When a (100)-oriented surface of tetragonal SbSeU in P4/nmm, #129 (4.1 Å thick film) is calculated with PBEsol+SOC, the work function φ is 4.30 eV. We ran HSE06 hybrid DFT on Pb substituting for Al (site 3 of 4) in rhombohedral Al4C6Hf2Zr in R3m, #160 (1/16 substitution) and found that its density of states within about 0.4 eV of the Fermi energy is 0.070 states/eV per atom. We ran EAM (force field) on orthorhombic Ag4MgNiPd3 in Imm2, #44 and found that its polycrystalline transverse sound velocity is 1.905 km/s and its θD^el is 252.6 K. When Sb substituting for S (site 5 of 5) in triclinic B2S5Sr2 in P1, #1 (1/20 substitution) is calculated with HSE06 hybrid DFT, the unit-cell parameter a is 6.047 Å, the cell parameter along the b axis is 5.940 Å, the cell parameter along the c axis is 7.999 Å, the mean shortest interatomic distance from the doping site is 2.184 Å and the relative variation of the volume per atom is 2.993 %. When monoclinic Ba2Ir2O3S in Pm, #6 is calculated with HSE06 hybrid DFT (remark: doubtful: it includes the strain energy of another functional's geometry), the formation enthalpy is -1.44 eV/atom. We ran HISS on a (010)-oriented surface of orthorhombic HfNbO8Ti2 in Cmmm, #65 (10.0 Å thick film) (remark: doubtful: it includes the strain energy of another functional's geometry) and found that its surface energy γ is 0.63 J/m2. We ran DFT (PBEsol) on rhombohedral Ir2TiV6Zr3 in R3m, #160 and found that its bulk modulus B0 is 193 GPa. We ran DFT-LDA on Ta substituting for Nb in D022 NbPd3 (1/9 substitution) (remark: doubtful: it includes the strain energy of another functional's geometry) and found that its substitutional energy is -0.25 eV. We ran r2SCAN meta-GGA on tetragonal CrZn3Zr4 in P4/mmm, #123 (remark: without LO-TO splitting) and found that its highest Γ-point phonon frequency is 225 cm^-1. When a neutral missing Ba atom in hexagonal AsBaCu in P63/mmc, #194 (24-atom simulation cell) is calculated with r2SCAN+SOC (remark: doubtful), the density of states within about 0.4 eV of the Fermi energy is 0.336 states/eV per atom. We ran DFT (PBEsol) on triclinic Ge5O16Si3 in P1, #1 and found that its ΔE_mix vs. C2/c SiO2 and C2/c GeO2 is 10.91 meV atom⁻¹. We ran r2SCAN meta-GGA on SnGe3C in Cm and found that its crystallographic density Dx is 5.814 g/cm³, its mean nearest-neighbour (NN) spacing is 2.222 Å, its unit-cell parameter a is 12.58 Å, its cell parameter along the b axis is 3.798 Å, its cell parameter along the c axis is 9.525 Å and its lattice angle β of the conventional cell is 118.9 deg. We ran DFT-LDA on the (100) surface of KSnH in Ama2 (14.0 Å film) and found that its VBM depth below vacuum is 3.06 eV. When a neutral Si-on-Ge antisite in GeSiC in P-3m1 (24-atom cell) is calculated with vdW-DF-cx, the density of states within about 0.4 eV of the Fermi energy is 0.109 states/eV per atom. We ran HSE12 on the (010) surface of PbCd2Se3 in C2/c (18.5 Å film) and found that its calculated energy gap is 1.21 eV. When a (0001)-oriented surface of hexagonal Ba3CaSr3 in P63/m, #176 (3.4 Å thick film) is calculated with HSE06 hybrid DFT, the work function φ is 2.37 eV.